Calculated properties

Q: What does rSCAN give for K2NaH3Cl6 (C2/m) (remark: doubtful: it includes the strain energy of another functional's geometry)?
A: The E_form is -1.36 eV/atom.

Q: What does r2SCAN give for the (110) surface of Y5Ru4Ni (P4/mmm) (9.5 Å film)?
A: The surface energy γ is 1.66 J/m2.

Task: estimate the HSE06 result for KH4F5 (I41/a).
Answer: theoretical width of the largest electronic gap close to EF 9.796 eV and theoretical energy gap between occupied and unoccupied states 9.796 eV

Task: estimate the PBEsol result for Mn on the Mo site in Nb3Mo (Fm-3m) (sublattice concentration 1/8).
Answer: average DOS within approximately ±0.4 eV of the Fermi level 1.042 states/eV per atom

Task: estimate the PBEsol result for a (100) film of LaTaGe (about 8 Å thick (on the ordered crystal's own axes), with Sc for the outermost La).
Answer: workfunction 4.11 eV

Task: estimate the MS-PBEl result for SnCo3Ge2 (P6/mmm).
Answer: average DOS within approximately ±0.4 eV of the Fermi level 0.384 states/eV per atom

Q: What does WC give for Si on the Sb site (site 3 of 3) in GaBPSb (Cm) (sublattice concentration 1/6)?
A: The average DOS within approximately ±0.4 eV of the Fermi level is 0.085 states/eV per atom.

Task: estimate the PBEsol result for the (10-10) surface plane of ScPd2Sn (P63/mmc) (film 7.7 angstroms in thickness).
Answer: workfunction 3.96 eV

Q: What does SevenNet-l3i5+D3(BJ) (machine-learned potential) give for MgAlGaSnAs4 (I-4)?
A: The bulk modulus is 59 GPa.

Task: estimate the PBEsol result for Pt on the Ga site in zinc blende gallium(III) nitride (F-43m) (sublattice concentration 1/27).
Answer: M_tot per cell 3 μ_B and maximum local spin moment 1.039 μ_B

Task: estimate the PBEsol result for Mg4Pd5Bi4 (R3m).
Answer: E_form -0.49 eV/atom

Task: estimate the WC result for a neutral As-on-Ga antisite defect (site 3 of 7) in ordered Ga0.875Al0.125As (Cm) (pure-element reservoirs, 48-atom supercell) (remark: doubtful: it includes the strain energy of another functional's geometry).
Answer: ΔEf 2.12 eV

Task: estimate the r2SCAN+rVV10 result for TaNb2Al (P4/mmm).
Answer: average DOS within approximately ±0.4 eV of the Fermi level 0.648 states/eV per atom

Q: What does r2SCAN+SOC give for the (110) surface of LaYAgZn (F-43m) (12.9 Å film) (remark: doubtful: it includes the strain energy of another functional's geometry)?
A: The surface energy γ is 0.94 J/m2.

Q: What does HSE06 give for ordered Mg0.75Zn0.25Se (P-43m)?
A: The theoretical width of the largest electronic gap close to EF is 3.206 eV and the theoretical energy gap between occupied and unoccupied states is 3.206 eV.

Q: What does MACE-MPA-0+D3(BJ) (machine-learned potential) give for Ca2MoN3 (P-1)?
A: The cell volume per atom is 14.4 A^3/atom.

Q: What does HSE06 give for Co2PdAu5Ni6 (C2)?
A: The theoretical VBM–CBM gap is 0.00 eV.

Q: What does r2SCAN give for Ga on the Pd site in B2 PdCu (Pm-3m) (sublattice concentration 1/16)?
A: The average DOS within approximately ±0.4 eV of the Fermi level is 0.499 states/eV per atom.

Q: What does r2SCAN give for a neutral missing Ag atom in Ag3O (P-31m) (supercell of 24 atoms)?
A: The maximum host-atom displacement is 0.119 angstrom.

Q: What does HSE06 give for a neutral H vacancy (site 1 of 3) in CsB3H8 (Cmcm) (72-atom cell)?
A: The theoretical width of the largest electronic gap close to EF is 2.474 eV, the theoretical energy gap between occupied and unoccupied states is 1.918 eV, the M_tot per cell is 1 μ_B and the maximum local spin moment is 0.060 μ_B.

Task: estimate the LDA result for Ta2WMoO11 (R3m).
Answer: electron band mass 0.67 m0

Task: estimate the LDA result for the (11-20) surface plane of CsScCdCl6 (P312) (film 10.0 angstroms in thickness).
Answer: theoretical Eg (direct) 3.013 eV

Q: What does r2SCAN give for Pb substituting for Ti in AlB2-type TiB2 (P6/mmm) (12.5% Pb)?
A: The unit-cell edge length a is 3.035 angstrom, the lattice parameter c is 3.415 angstrom, the mean dopant-site bond length (CN = 12) is 2.561 angstrom and the change in cell volume per atom is 6.725 %.

Q: What does PBEsol give for Hf2Ir6B (Fm-3m)?
A: The theoretical VBM–CBM gap is 0.00 eV.